| Compound | Space group | System | Method | Remark | Result | expt. |
|---|---|---|---|---|---|---|
| Pb₃SeTe₂ | Pmmn | - | HSE06 | - | a-axis length 4.509 Å; unit-cell edge length b 6.435 Å; c-axis length 13.56 Å; density ρ 8.068 g/cm^3; avg. NN distance rNN 3.154 Å; smallest interatomic separation 3.087 Å | - |
| Fe₂CoGa | P4/mmm | ruthenium replacing cobalt, 1/8 substitution | PBEsol | - | a-axis length 3.540 Å; c-axis length 3.717 Å; avg. dopant–NN distance (12 neighbors) 2.586 Å; volume change per atom 1.248 % | - |
| Sr₂Ag₃AlSn₄ | C222 | potassium replacing strontium, 1/6 substitution | PBEsol | - | a-axis length 6.330 Å; unit-cell edge length b 6.353 Å; c-axis length 12.23 Å; avg. dopant–NN distance (16 neighbors) 3.628 Å; volume change per atom 0.350 % | - |
| YPd₆Ga₄ | P6̄m2 | mercury replacing gallium (9-fold site), 1/12 substitution | r2SCAN | - | a-axis length 7.346 Å; c-axis length 3.887 Å; avg. dopant–NN distance (9 neighbors) 2.723 Å; volume change per atom 1.956 % | - |
| AuI | Fddd | Cl substituting for I, 1 in 16 | r²SCAN+rVV10 | - | a-axis length 9.032 Å; unit-cell edge length b 9.562 Å; c-axis length 12.40 Å; avg. dopant–NN distance (2 neighbors) 2.324 Å; volume change per atom -2.018 % | - |
| Ti₆Bi₂P | P6̄2m | - | r2SCAN | - | a-axis length 7.230 Å; c-axis length 3.617 Å; density ρ 7.465 g/cm^3; avg. NN distance rNN 2.599 Å; smallest interatomic separation 2.468 Å | - |
| VAu3 | P63/mmc | - | r2SCAN | not the ground state | a-axis length 5.782 Å; c-axis length 4.723 Å; density ρ 15.59 g/cm^3; avg. NN distance rNN 2.858 Å; smallest interatomic separation 2.851 Å | - |
| Ag₂Cr₂SiS₆ | C2/m | iodine replacing sulfur (3-fold site), 1/18 substitution | r2SCAN | not the ground state | a-axis length 6.061 Å; unit-cell edge length b 10.43 Å; c-axis length 7.234 Å; avg. dopant–NN distance (3 neighbors) 2.921 Å; volume change per atom 1.491 % | - |
| SrIr₂In₂ | I4/mmm | cadmium replacing indium, 1/10 substitution | r2SCAN | - | a-axis length 4.491 Å; c-axis length 11.12 Å; avg. dopant–NN distance (4 neighbors) 2.784 Å; volume change per atom -0.133 % | - |
| Cu3Au-type TiPt₃ | - | lithium replacing titanium, 1/8 substitution | r2SCAN | - | a-axis length 3.911 Å; avg. dopant–NN distance (12 neighbors) 2.782 Å; volume change per atom -0.791 % | - |
| Ti₂Te₃ | R3̄ | - | r2SCAN | - | a-axis length 6.796 Å; c-axis length 19.01 Å | - |
| Y₃TaO₇ | P1̄ | nitrogen replacing oxygen (site 1 of 7), 1/28 substitution | HSE06 | - | a-axis length 6.312 Å; unit-cell edge length b 6.453 Å; c-axis length 7.535 Å; mean separation between the doped site and its nearest neighbour (NN) 2.066 Å; volume change per atom 0.229 % | - |
| Re2S3Te | P-1 | I substituting for S (site 2 of 3), 1 in 18 | r²SCAN+D3(BJ) | - | a-axis length 6.507 Å; unit-cell edge length b 6.642 Å; c-axis length 6.880 Å; avg. dopant–NN distance (3 neighbors) 2.763 Å; volume change per atom 2.204 % | - |
| MgMnAu₂ | P4/mmm | silver replacing magnesium, 1/8 substitution | PBEsol | - | a-axis length 3.190 Å; c-axis length 6.470 Å; avg. dopant–NN distance (8 neighbors) 2.869 Å; volume change per atom -0.218 % | - |
| CaPtGa5 | P4/mmm | - | r2SCAN | - | a-axis length 4.374 Å; c-axis length 6.796 Å | - |
| ilmenite-type NiTiO₃ | - | - | PBEsol | not the ground state | a-axis length 5.003 Å; c-axis length 13.55 Å | a = 5.039, c = 13.811 Å (ilmenite type) |